Simulation summary

tetragonal AlIr2ZrLa (#119)
functional: r2SCAN
principal component of the electric field gradient at the iridium site: -27.5 ×10²¹ V/m²
η of the EFG at Ir: 0.93
abs(CQ) for Ir: 542 MHz
highest ν_NQR(Ir): 307 MHz

tetragonal Ga4AuPt3Y2 (#115)
functional: r2SCAN
principal component of the electric field gradient at the gold site: 6.49 ×10²¹ V/m²
η of the EFG at Au: 0.00
abs(CQ) for Au: 85.8 MHz
highest ν_NQR(Au): 42.9 MHz

monoclinic Bi2AuPtSr (#11)
functional: r2SCAN+rVV10
principal component of the electric field gradient at the platinum site: 14.4 ×10²¹ V/m²
η of the EFG at Pt: 0.97

monoclinic HgFr2I2Cl2 (#11)
functional: r2SCAN+rVV10
principal component of the electric field gradient at the mercury site: -15.4 ×10²¹ V/m²
η of the EFG at Hg: 0.56
abs(CQ) for Hg: 144 MHz
highest ν_NQR(Hg): 75.6 MHz

tetragonal Au2Pd4La (#139)
functional: r2SCAN
principal component of the electric field gradient at the lanthanum site: -1.69 ×10²¹ V/m²
abs(CQ) for La: 8.41 MHz
highest ν_NQR(La): 1.80 MHz

AgAu (Pmma)
functional: r2SCAN
principal component of the electric field gradient at the gold site: -5.00 ×10²¹ V/m²
η of the EFG at Au: 0.25
abs(CQ) for Au: 66.2 MHz
highest ν_NQR(Au): 33.4 MHz

tetragonal GaCu2Sr5 (#140)
functional: r2SCAN
principal component of the electric field gradient at the gallium site: 0.49 ×10²¹ V/m²
η of the EFG at Ga: 0.00

monoclinic IrYCaGe2 (#12)
functional: r2SCAN
principal component of the electric field gradient at the iridium site: 20.7 ×10²¹ V/m²
η of the EFG at Ir: 0.49
abs(CQ) for Ir: 409 MHz
highest ν_NQR(Ir): 212 MHz

CaYNi (C2/m)
functional: r2SCAN
principal component of the electric field gradient at the nickel site: 1.92 ×10²¹ V/m²
η of the EFG at Ni: 0.05
abs(CQ) for Ni: 7.54 MHz
highest ν_NQR(Ni): 3.77 MHz

HgRe2O8 (P-3)
functional: r2SCAN+rVV10
principal component of the electric field gradient at the mercury site: -3.02 ×10²¹ V/m²
η of the EFG at Hg: 0.00
abs(CQ) for Hg: 28.3 MHz
highest ν_NQR(Hg): 14.1 MHz
principal component of the electric field gradient at the rhenium site: -3.54 ×10²¹ V/m²

orthorhombic In4AuS3 (#59)
functional: r2SCAN+rVV10
principal component of the electric field gradient at the gold site: 21.7 ×10²¹ V/m²
η of the EFG at Au: 0.85
abs(CQ) for Au: 287 MHz
highest ν_NQR(Au): 160 MHz

orthorhombic Sn4AuRb3 (#59)
functional: r2SCAN
principal component of the electric field gradient at the gold site: -40.6 ×10²¹ V/m²
η of the EFG at Au: 0.15
abs(CQ) for Au: 537 MHz
highest ν_NQR(Au): 270 MHz